1. I + Lu system (two neutral atoms in free space), lowest-energy spin-unrestricted solution found: scalar-relativistic r2SCAN net number of unpaired spins (2.2 Å apart) 0.00, net number of unpaired spins (2.4 Å apart) 0.00
2. a-SiO₂ with a low mass density, one CO molecule, deepest energy well in a single cell, centered 3.34 Å from the closest atom of the undisturbed matrix, with a closest contact of 3.10 Å between C and O: PBE0-D3(BJ) on r2SCAN+rVV10 geometries (remark: not checked against measurements; the glass is a bond-switching model) solution energy (from the free gas, negative if bound) -0.32 eV